Simulation summary

We ran r²SCAN+rVV10 on tetragonal AgCu₂ (I4/mmm) and found that its density of states within about 0.2 eV of the Fermi level is 0.286 states/eV per atom.
When trigonal In₃NAsSb (P3m1) (+1% strain along the [1-100] axis, no transverse cell relaxation) is calculated with DFT (r2SCAN), the density of states within about 0.2 eV of the Fermi level is 0.154 states/eV per atom, the resistivity times mean free path, ρλ (mean over directions) is 71.40 10⁻¹⁶ Ω m², the energy relative to the unstrained cell is 0.573 meV/atom and the uniaxial stress, positive in tension is 0.757 GPa.
When tetragonal MgFePt₂ (P4/mmm) (+1% isotropic strain within the (001) plane) is calculated with DFT (r2SCAN), the density of states within about 0.2 eV of the Fermi level is 0.501 states/eV per atom, the mean Fermi velocity is 4.934 10⁵ m/s, the spin polarisation near the Fermi level is -60.83 %, the largest spin moment on one atom is 3.425 μB, the energy relative to the unstrained cell is 2.335 meV/atom and the mean in-plane stress, positive in tension is 2.386 GPa.
We ran DFT (r2SCAN) on triclinic Ta₈MnMo (P-1) (at 10 gigapascals) and found that its density of states within about 0.2 eV of the Fermi level is 0.842 states/eV per atom.